Simulation summary

crystal	symmetry	method	remark	energy relative to the composition-weighted average of NiS6F2 and NiSe6F2 in their P-1 forms [meV/atom]
NiSe4S2F2	#8	N12-SX	doubtful: it includes the strain energy of another functional's geometry	21.81
NiSeS5F2	#1	r2SCAN+rVV10	doubtful: it includes the strain energy of another functional's geometry	2.774